Simulation summary

r2SCAN ΔSCF on r2SCAN+rVV10 geometries gives a surface O atom (bonded to Si, and to B of the adsorbate; 0.9 Å below the adsorbate-free surface's top heavy atom) beside reacted BCl3 (split into BCl2 (on O) and Cl (on Si)) on dried amorphous SiO2 substrate with exposed, strained silicon sites and 1.4 × 10¹⁴ free OH groups per cm² (coverage 0.69 per nm²) (remark: its lab check passed, but had no case like this; one small patch, and a learned potential made the glass; the surface is metastable, as it has a lower form; other products may be lower) a BE(O 1s) relative to E_vac of the surface prior to adsorption (single-line experimental calibration) of 538.67 eV, an O 1s CLS relative to the substrate component of 0.51 eV, an initial-state term of ΔE_B(O 1s) relative to the substrate line of 0.54 eV and a final-state contribution to the O 1s core-level shift relative to the substrate peak of -0.03 eV.